Computed values

ScIr₆Si₄ [P6̄m2] | r2SCAN | DOS(EF) 0.27 per eV per atom